Simulation summary

At the r2SCAN+rVV10 level, TlPdI₂Br₆ (P1) shows an atomic volume of 35.9 Å^3/atom.
According to r2SCAN meta-GGA, ZrRh intermetallic (Cmcm) has an imaginary part of the interband dielectric function at 0.5 eV of 40, an imaginary part of the interband dielectric function at 0.75 eV of 41, an imaginary part of the interband dielectric function at 1 eV of 37, an imaginary part of the interband dielectric function at 1.25 eV of 31, an imaginary part of the interband dielectric function at 1.5 eV of 28 and an imaginary part of the interband dielectric function at 2 eV of 20.
According to r2SCAN+rVV10, SiPI (Pca2₁) has an in-plane electron effective mass of 0.59 m_e, a DOS effective mass m_d* of the conduction band of 2.2 m_e, a N_C (300 K) of 8.3e+19 per cm³, an energy offset of the second conduction band from the first of 0.00 eV, a m_h of 1.2 m_e and a hole mass m_h along the layers of 1.2 m_e.
At the r2SCAN meta-GGA level, the Mössbauer signal from 193Ir nuclei in HfIrPt₂ intermetallic (P4/mmm) shows an iridium isomer shift referenced to metallic iridium of -0.09 mm/s.
According to r2SCAN+U, MnInTeO₆ (Pc) has a Mn spin moment magnitude (with SOC) of 3.37 Bohr magnetons.
According to r2SCAN meta-GGA, V₄MoMn₅ intermetallic (P4/mmm) has a mean imaginary dielectric constant ε₂ due to interband transitions at wavelengths of 800 to 2500 nm of 32.
At the r2SCAN+rVV10 level, C₃₀H₂₆Co₃O₁₆ (P1̄) shows a NN H–O separation of 0.97 Å, a NN H–C separation of 1.08 Å, a NN C–O separation of 1.23 Å, a first-neighbor distance r(C–C) of 1.38 Å and a NN Co–O separation of 2.02 Å.
According to r2SCAN+rVV10, Sc4GeTe4 (C2/m) has a germanium electric field gradient (V_zz) of -0.35 ×10²¹ V/m², a (V_xx − V_yy)/V_zz at the Ge site of 0.76, a modulus of the germanium nuclear quadrupole coupling e²Qq/h of 1.64 MHz and a highest-frequency Ge NQR line of 0.260 MHz.